{"compound": "fcc iridium", "space_group": "Fm-3m", "method": "AM05", "bulk modulus [GPa]": 395, "experiment": "bulk modulus 371 GPa (polycrystal, 298 K)"}
{"compound": "Cd3Zn3S5Se", "space_group": "Cm", "system": "+0.5% biaxial strain in the (001) plane", "method": "optB88-vdW", "electron effective mass [m_e]": 0.14}
{"compound": "AgNCO", "space_group": "R3m", "method": "PBEsol", "electron effective mass [m_e]": 0.70}
{"compound": "NiNbMo2", "space_group": "Fm-3m", "method": "PBE", "Poisson's ratio (Hill average)": 0.406}
{"compound": "Ti5CN4", "space_group": "I4/m", "method": "AM05", "remark": "doubtful: it includes the strain energy of another functional's geometry", "formation energy [eV/atom]": -1.85}
{"compound": "ZrSi5C2Ge4", "space_group": "Pm", "method": "PET-MAD-S 1.6 (machine-learned potential)", "lowest optical phonon at the zone centre (negative if imaginary) [cm⁻¹]": 64.86}
{"compound": "MgZn2O3", "space_group": "P3m1", "method": "r2SCAN", "shear modulus (Hill average) [GPa]": 44.33, "Young's modulus (Hill average) [GPa]": 120.4, "elastic constant C11 [GPa]": 223.0, "elastic constant C12 [GPa]": 110.8, "elastic constant C13 [GPa]": 91.45}
{"compound": "1T-HfSe2", "space_group": "P-3m1", "system": "+1.2% shear strain between [11-20] and [0001]", "method": "PBE+D3(BJ)", "remark": "doubtful: the gap is so narrow that the bands may be inverted", "hole mass (harmonic mean over directions) [m_e]": 0.364}